Calculations on ZrO2 (polar orthorhombic Pca2₁) doped with Tb on 18.8% of the cation sublattice and charge-balanced by vacancies on 4.69% of O sites (zero stress, single Zr26Tb6O61 SQS, homogeneous polarization switching via the tetragonal phase) with HSE06 on r2SCAN+rVV10 geometries (remark: not checked against measurements; the polar phase is strongly distorted; a more distorted form of the stress-free polar phase is lower; the tetragonal structure is distorted; the reversed state isn't stable) yield a barrier to reach the tetragonal phase of 4.7 meV per formula unit.
With r2SCAN+rVV10, we obtain for Hf0.5Zr0.5O2 (polar orthorhombic Pca2₁) doped with Sr on 6.25% of the cation sublattice and charge-balanced by vacancies on 3.12% of O sites (Hf15Zr15Sr2O62 SQS (one configuration), (001) film strained biaxially by 0%, collective polarization reversal, o-t-o path) (remark: not checked against measurements; the tetragonal structure is distorted; the reversed state isn't stable) a barrier to reach the tetragonal phase of 28.2 meV per formula unit.